Computed values

non-crystalline SiO2 with 4.1 surface OH groups per square nanometer, reaction O-H* + MoO2Cl2 → O-MoO2Cl* + HCl at a full inhibitor layer of hexamethyldisilazane (bound by SiMe3(NHSiMe3) + H* → SiC3H9* + SiC3H11N; 2.8 per nm²), less one molecule per cell,, 1.45 nm² cell, gas at 10 Pa | transition-state theory on rev-vdW-DF2//r2SCAN+rVV10 (remark: not checked against measurements; one patch of a glass that a learned potential made; the slab has a lower form; with estimated vibrations) | Arrhenius activation energy of the reaction from the adsorbed state (400 °C) 0.66 eV | log10 of the rate constant of the reaction from the adsorbed state in s⁻¹ (400 °C) 7.4 | log10 of the reverse rate constant in s⁻¹ (400 °C) 9.0 | Arrhenius activation energy of desorption of the gaseous product (400 °C) 0.35 eV | log10 of the rate constant of desorption of the gaseous product in s⁻¹ (400 °C) 12.5 | log10 of the reaction probability per collision (400 °C) -6.8
N(O) substitutional point defect at the 180° domain wall with (100) wall plane in FE orthorhombic Pca2_1 Hf0.5Zr0.5O2, with the tetragonal pattern kept and the polar layers in register, cations ordered in planes that alternate along c, charge -1, defect at (0.25, 0.25, 0.25) of the non-polar parent's cell, 4-fold O site, one defect per 51 Å² of wall, wall moving with oxygen staying in its cation tetrahedron | HSE06 on r2SCAN+rVV10 geometries (remark: not checked against measurements; depends on the cell's width) | barrier for the same area of wall without the defect 0.297 eV
m-hafnia, O-site vacancy paired with substitutional In on the Hf site, on the O site with 3 Hf neighbours at a mean 2.08 Å, net spin 0 μB at charge +1 and 1 μB at charge 0 | HISS (remark: one charge is never the lowest (negative U); the host also self-traps holes; such values missed their lab check) | emission width at 0 K (hole capture at charge 0) 0.53 eV
TiN [Fm-3m], Li on Ti's site, rich limits set by the pure elements or spontaneous vacancies, ignoring other compounds | PBEsol on r2SCAN geometries (remark: not checked against measurements) | solution energy (Ti-rich, Li from bulk Li) 0.51 eV | solution energy (N-rich, Li from bulk Li) -2.02 eV
non-crystalline Cu20Si80, melt-quenched | LDA on PBEsol geometries (remark: not fully relaxed; a learned potential made the glass) | density of states at the Fermi level 0.19 states/(eV atom)
reaction of TiF4 with CH3OH to form Ti(CH3O)F3 and HF in the gas phase | transition-state theory with Eckart tunneling on PBE0-D3(BJ)//ωB97X-D3(BJ) (remark: the same calculation in ωB97M-V missed its lab check on rates) | log10 of the rate constant in cm³ molecule⁻¹ s⁻¹ (100 °C, high-pressure limit) -16.0 | log10 of the rate constant in cm³ molecule⁻¹ s⁻¹ (200 °C, high-pressure limit) -15.5 | log10 of the rate constant in cm³ molecule⁻¹ s⁻¹ (300 °C, high-pressure limit) -15.1 | log10 of the rate constant in cm³ molecule⁻¹ s⁻¹ (400 °C, high-pressure limit) -14.8
amorphous multicomponent oxide with In, Ga and Zn cations in a mole ratio of 1:1:4, O vacancy holding one H (charge 0; as H on metal; the missing O was bonded to 2 Ga and 2 Zn; nearest metals Zn at 1.4 Å, Ga at 1.9 Å, Ga at 2.3 Å, Zn at 2.6 Å and Zn at 3.0 Å) | HSE06 on r2SCAN geometries (remark: not checked against measurements; a learned potential made the glass; this form is never the stable one in HSE06) | standard deviation of the whole ESR pattern from In, Ga and H hyperfine splittings 51.3 mT | standard deviation of the whole ESR pattern from In, Ga and H hyperfine splittings (without the nucleus that adds most) 4.6 mT | participation ratio of the spin (as a share of a cell of about 160 atoms) 0.044
reaction Sc(CH3NC(CH3)NCH2)(Me-amd)* → Sc(Me-amd)* + CH3NC(CH3)NCH2* on Sc/Si-terminated ScSi(010) (axes c < a < b), Me-amd: N,N'-dimethylacetamidinate | RPBE//rev-vdW-DF2 (remark: the program warned about an electronic state) | activation barrier from the adsorbed reactant 2.08 eV
H/a-InGaZnO4 (bare surface), coverage 0.86 per nm² | RPBE-D3//r2SCAN+rVV10 (remark: not checked against measurements; a self-trapped state could be lower; the gap nearly closes, so it's sensitive to the cell and method; one small patch, and a learned potential made the glass) | adsorption energy (negative if bound) -2.88 eV | adsorption energy (against half a free H2 molecule) -0.59 eV
transition state of the gas-phase reaction Hf(CH3O)3Cp + cyclo[NHSiH2NHSiH2] → Hf(cyclo[NSiH2NHSiH2])(CH3O)2Cp + CH3OH, singlet path; second reactant: a molecular model of a silazane ring of two Si; surface modeled: silicon nitride | ωB97X-D3(BJ) | magnitude of the imaginary frequency 471 cm-1 | total Hirshfeld charge on the first reactant's atoms 0.16 e
amorphous indium zinc oxide with an atomic In:Zn ratio of 1:3, Zn atom (bonded to 4 O; 2.47 Å from the defect) at interstitial H (charge +1; as a hydroxyl; nearest metals Zn at 2.5 Å, Zn at 2.5 Å, Zn at 2.5 Å, Zn at 2.6 Å and Zn at 2.7 Å) | DFT (r2SCAN) (remark: not checked against measurements; a learned potential made the glass; without the cell's charged background, about 0.2 eV higher per unit of positive charge; with the core hole its sign may differ) | initial-state Zn 1s binding-energy shift (relative to its element's mean in the defect-free film) -0.09 eV | initial-state Zn 1s binding-energy shift (relative to the same atom without the defect) -0.01 eV
Mo(110), with half a layer of O in threefold hollows (2×1), adsorbed product of the step WF6 → WF5* + F*, coverage 0.89 per nm² | r2SCAN on r2SCAN+rVV10 geometries (remark: the product may have lower forms) | work function with the adsorbate 6.04 eV
cubic zinc-blende GaN with 4.17% of the cations substituted by B, stress-free, one quasi-random Ga46B2N48 cell | DFT (LDA) (remark: not checked against measurements) | lattice constant a 4.420 Å
bare Co(0001), surface Co atom (bonded to 9 Co, and to 2 Si of the adsorbate; 0.1 Å above the adsorbate-free surface's top heavy atom) beside reacted Si2H6 (split into H4Si2 (on Co) and 2 × H (on Co)), coverage 1.19 per nm² | r2SCAN+rVV10 (remark: other products may be lower) | shortest bond length Co-Co 2.44 Å | longest bond length Co-Co 2.59 Å | shortest bond length Co-Si (to the adsorbate) 2.28 Å | longest bond length Co-Si (to the adsorbate) 2.29 Å
4H-silicon carbide, interstitial Ir atom, net spin 0 μB at charge +1 and 1 μB at charge 0 | DD-r2SCAN | transition level above valence band (+1/0) 1.87 eV | transition level below conduction band (+1/0) 1.63 eV
clean NiSi(010) surface (indexed in Pnma with b as the shortest axis), N atom (bonded to 2 Si and 2 Ni of the surface) of adsorbed atomic N, coverage 0.89 per nm² | r2SCAN on r2SCAN+rVV10 geometries (remark: the thin slab distorts; the surface is metastable, as it has a lower form) | Bader charge of N (ground state) -1.92 e | Bader charge of N (with the core hole, counting its charge) -1.60 e | adsorbate's gain of Bader electrons with the core hole (which overstates the charge transfer) 0.68